Computed values

r²SCAN+rVV10 run on LuPo (Fm-3m, cubic) finished: magnetization M = 0.00 μB/atom
r²SCAN run on LuTa2B6 (P6/mmm) finished: magnetization M = 0.00 μB/atom
optB86b-vdW run on TaMo2SbS6 (C2/m, monoclinic) finished: magnetization M = 0.00 μB/atom
r²SCAN run on Li2ZnGeO4 (Cmc21) finished: magnetization M = 0.00 μB/atom
r²SCAN run on RbNaMg2F6 (Cmcm, orthorhombic) finished: magnetization M = 0.00 μB/atom
PBEsol run on Th2MgTe (Fm-3m) finished: magnetization M = 0.00 μB/atom
r²SCAN run on ZrCd (P4/mmm, tetragonal) finished: magnetization M = 0.00 μB/atom
r²SCAN run on LiLuO2 (Pnma, orthorhombic) finished: magnetization M = 0.00 μB/atom
r²SCAN run on Zr(SCN)2S (P-1) finished: magnetization M = 0.00 μB/atom
r²SCAN run on NbIrB (Pnma, orthorhombic) finished: magnetization M = 0.00 μB/atom
r²SCAN+rVV10 run on KHgBi (R3m) finished: magnetization M = 0.00 μB/atom
r²SCAN run on Ba2La3P3H4 (I4/mmm, tetragonal) finished: magnetization M = 0.00 μB/atom
r²SCAN run on NiAuSn2 (P-3m1, trigonal) finished: magnetization M = 0.00 μB/atom
r²SCAN+rVV10 run on RbRh2As2 (I4/mmm) finished: magnetization M = 0.00 μB/atom
r²SCAN run on LiNiZnSi (F-43m, cubic) finished: magnetization M = 0.00 μB/atom
r²SCAN run on RbKGe2I6 (R3, rhombohedral) finished: magnetization M = 0.00 μB/atom
PBEsol run on BaMg3Al2 (P6/mmm, hexagonal) finished: magnetization M = 0.00 μB/atom
r²SCAN+rVV10 run on LaNiC2 (Amm2) finished: magnetization M = 0.00 μB/atom
r²SCAN run on Nb2Ni7Ga5 (P-3m1, trigonal) finished: magnetization M = 0.00 μB/atom
r²SCAN run on Mg6Pd (I4/mmm) finished: magnetization M = 0.00 μB/atom
r²SCAN+rVV10 run on RuRhSb2 (P21, monoclinic) finished: magnetization M = 0.00 μB/atom
HSE06 run on TlBaInF6 (F-43m, cubic) finished: magnetization M = 0.00 μB/atom
r²SCAN run on AgTaO3 (Pmmm, orthorhombic) finished: magnetization M = 0.00 μB/atom
r²SCAN run on KNi2Te2 (I4/mmm, tetragonal) (remark: the magnetic order is undecided) finished: magnetization M = 0.00 μB/atom